Simulation summary

CrV2Nb3 in Cmmm, orthorhombic, +1.2% biaxial strain in the (001) plane | DFT-r2SCAN | maximum distance from Nb to its first-shell neighbors 3.263 Å | strain perpendicular to the (001) plane -1.333 %
AgNb5 in Cmmm, orthorhombic | DFT-r2SCAN | maximum distance from Nb to its first-shell neighbors 3.374 Å
PdNb2Si2 in Immm, orthorhombic | DFT-r2SCAN | maximum distance from Nb to its first-shell neighbors 3.319 Å
Nb2Cu4TlKS8 in Pm, monoclinic, +2% biaxial strain in the (100) plane | DFT-r2SCAN | maximum distance from Nb to its first-shell neighbors 2.333 Å | strain perpendicular to the (100) plane -0.678 %
NbHfZr2Se8 in C2/m, monoclinic, -1% biaxial strain in the (100) plane | r2SCAN+rVV10 | maximum distance from Nb to its first-shell neighbors 2.623 Å | strain perpendicular to the (100) plane 0.707 %
Pt3Ru6NbTa2 in C2/m, monoclinic, at 4 GPa | DFT-r2SCAN | maximum distance from Nb to its first-shell neighbors 2.763 Å | relative volume change -1.289 %
niobium in Fddd, orthorhombic, +0.75% biaxial strain in the (010) plane | DFT-PBEsol | maximum distance from Nb to its first-shell neighbors 2.981 Å | strain perpendicular to the (010) plane -0.942 %